Simulation summary

Au2AgSb (space group P-6m2, hexagonal); SevenNet-l3i5 (machine-learned potential) (remark: without LO-TO splitting); top zone-centre optical mode: 148 cm-1
Cd2ScAl3O8 (space group R-3m, rhombohedral); MACE-MPA-0 (machine-learned potential) (remark: without LO-TO splitting); top zone-centre optical mode: 696 cm-1
TaW (space group Cmmm, orthorhombic); r2SCAN (remark: without LO-TO splitting); top zone-centre optical mode: 195 cm-1
θ-TaN (space group P-6m2), +0.8% uniaxial strain along [1-100]; PBEsol (remark: without LO-TO splitting); top zone-centre optical mode: 550 cm-1
Sn3ZnO4 (space group Pmm2, orthorhombic); MACE-MPA-0+D3(BJ) (machine-learned potential) (remark: without LO-TO splitting); top zone-centre optical mode: 529 cm-1
Ta3SbO10 (space group Pm, monoclinic); MACE-MPA-0 (machine-learned potential) (remark: without LO-TO splitting); top zone-centre optical mode: 965 cm-1
CdZn2O3 (space group Imm2, orthorhombic), (001) plane strained biaxially by -1.5%; PET-MAD-S 1.6 (machine-learned potential) (remark: without LO-TO splitting); top zone-centre optical mode: 548 cm-1
Ru2Pt2GeSi3 (space group Pm, monoclinic); SevenNet-0 (machine-learned potential) (remark: without LO-TO splitting); top zone-centre optical mode: 353 cm-1